DFT results

Crystal & Case & Theory & Remark & Electric quadrupole coupling constant C_Q of the O-17 nucleus [MHz] \\
\hline
In-Ga-O in the amorphous phase (In:Ga at. ratio 1:1) & O atom (bonded to 1 In and 2 Ga; 2.97 Å from the defect) at an O vacancy (charge 0; the missing O was bonded to 3 Ga; nearest metals Ga at 1.5 Å, Ga at 1.6 Å, Ga at 2.4 Å, In at 3.4 Å and Ga at 3.4 Å) & HSE06 on r2SCAN geometries & such values missed their lab check; a learned potential made the glass & 5.62 \\